Simulation summary

formula & symmetry & case & method & remark & work function [eV] \\
\hline
monoclinic B$_{8}$CrMn & C2/m & (100) face, 8.1 Å film & DFT-PBE & - & 5.38 \\
orthorhombic MoN$_{2}$Ti$_{2}$V & Imm2 & (100) face, 8.0 Å film & DFT (LDA) & - & 3.78 \\
orthorhombic CoNi$_{2}$Si$_{6}$ & Immm & (001) face, 17.1 Å film & DFT (r2SCAN) & - & 4.81 \\
monoclinic Ag$_{2}$Li$_{2}$Sc & C2/m & (110) face, 3.5 Å film & DFT-PBEsol & - & 2.82 \\
TiTaWMo & Cmm2 & (010) surface, 6.8 Å film & DFT (LDA) & - & 5.01 \\
AuCuSn$_{2}$ & - & (10$\bar{1}$0) slab, about 7 Å thick, with Sb for the outermost Sn & RPBE+D3 & - & 4.80 \\
Fe2PBr & P4mm & sheet, 3 layers & PBE+D3(BJ) & doubtful & 5.42 \\
orthorhombic Ge$_{3}$PdPt$_{5}$ & Amm2 & (010) face, 17.6 Å film & DFT-PBEsol & - & 5.13 \\
HfSeTe & P3m1 & sheet, 2 layers & DFT (LDA) & doubtful & 5.06 \\
tetragonal Ru$_{2}$TaTi & P4/mmm & (110) face, 6.5 Å film & DFT-PBEsol & - & 4.68 \\
monoclinic MoSi$_{4}$W & C2/m & (100) face, 15.6 Å film & DFT-PBE & - & 4.52 \\
monoclinic calcium diantimonide & P2$_{1}$/m & (010) face, 6.4 Å film & DFT-PBE & - & 3.98 \\